hybrid DFT (HSE06) gives Ag2AuPt in Pmm2 a calculated bandgap energy of 0.00 eV.